When a 2D sheet of MoSe2 (uniaxial strain ε_xx = +1%, x ∥ shortest lattice vector) is calculated with DFT (PBEsol), the ionization potential is 5.38 eV.

We ran DFT (PBEsol) on a 2D sheet of SnSe2 and found that its ionization potential is 6.07 eV.